First-principles data

With transition-state theory on optB88-vdW//r²SCAN+rVV10, we obtain for the reaction O-H* + Ru(EtCp)2 → O-Ru(EtCp)* + EtCpH (Ru(EtCp)2 = bis(ethylcyclopentadienyl)ruthenium) at a full inhibitor layer of methanesulfonic acid (bound by MeSO3H + OH* → CH3SO3* + H2O; 3.4 per nm²) on non-crystalline SiO2 with 4.1 surface OH groups per square nanometer (supercell area 1.45 nm², p_gas = 10 Pa) (remark: not checked against measurements; a spectator ligand has slipped on or left its metal; one patch of a glass that a learned potential made; the slab has a lower form; with estimated vibrations) a lg(r_net / s⁻¹) per site, competing pathways excluded, T = 150 °C of -32.7, a lg(r_net / s⁻¹) per site, competing pathways excluded, T = 250 °C of -27.0 and a lg(r_net / s⁻¹) per site, competing pathways excluded, T = 350 °C of -23.1.

With transition-state theory on rev-vdW-DF2//r²SCAN+rVV10, we obtain for the reaction O-H* + PCl3 → O-PCl2* + HCl on non-crystalline HfO2 with 6.7 surface OH groups per square nanometer (supercell area 1.19 nm², p_gas = 10 Pa) (remark: this method missed its lab check on sticking probabilities; one patch of a glass that a learned potential made; other bonds change too; the adsorbed product is no minimum; with estimated vibrations) a lg(r_net / s⁻¹) per site, competing pathways excluded, T = 150 °C of 0.7, a lg(r_net / s⁻¹) per site, competing pathways excluded, T = 250 °C of 0.3, a lg(r_net / s⁻¹) per site, competing pathways excluded, T = 350 °C of 0.1 and a lg(r_net / s⁻¹) per site, competing pathways excluded, T = 450 °C of -0.1.

Calculations on the reaction HfCp(NMe2)3 → C11H22HfN3* + H* (by C-H scission; HfCp(NMe2)3 = (cyclopentadienyl)tris(dimethylamido)hafnium) at a full inhibitor layer of bis(dimethylamino)dimethylsilane (bound by SiMe2(NMe2)2 → SiC6H17N2* + ½ H2; 1.9 per nm²), less one molecule per cell, on clean Ru(0001) (supercell area 1.57 nm², p_gas = 10 Pa) with transition-state theory on r²SCAN+rVV10 (remark: not checked against measurements; assumes that the H is carried off; with estimated vibrations) yield a lg(r_net / s⁻¹) per site, competing pathways excluded, T = 150 °C of 4.1, a lg(r_net / s⁻¹) per site, competing pathways excluded, T = 250 °C of 4.1 and a lg(r_net / s⁻¹) per site, competing pathways excluded, T = 350 °C of 3.8.

Calculations on the reaction O-H* + MoCl5 → O-MoCl4* + HCl at a full inhibitor layer of dichlorodimethylsilane (bound by SiMe2Cl2 + H* → SiC2H6Cl* + HCl; 3.6 per nm²), less one molecule per cell, on non-crystalline Al2O3 with 7.2 surface OH groups per square nanometer (supercell area 1.11 nm², p_gas = 10 Pa) with transition-state theory on HSE06-D3(BJ)//r²SCAN+rVV10 (remark: not checked against measurements; one patch of a glass that a learned potential made; the slab has a lower form; with estimated vibrations) yield a lg(r_net / s⁻¹) per site, competing pathways excluded, T = 250 °C of -4.4, a lg(r_net / s⁻¹) per site, competing pathways excluded, T = 400 °C of -3.6 and a lg(r_net / s⁻¹) per site, competing pathways excluded, T = 550 °C of -3.1.